Calculated properties

- La3CBi (Pnma), (001) surface, ending in La over Bi: r²SCAN+rVV10 out-of-plane displacement of outer lanthanum atoms (positive away from the slab centre) -0.03 Å